Simulation summary

r2SCAN meta-GGA predicts that Ag3Sn2 (C2/m) has an E_form of 0.16 eV/atom.